NbAl<sub>3</sub> in I4/mmm, Sc diffusion by exchange with a vacancy, substituting for Al, as a complex with a vacant Al site
functional: r²SCAN
magnetic moment of Sc at the transition state: 0 μB
saddle-point relaxation volume: 7.8 Å^3
nearest scandium-aluminum distance at the transition state: 2.75 angstrom
nearest scandium-niobium distance at the transition state: 2.86 angstrom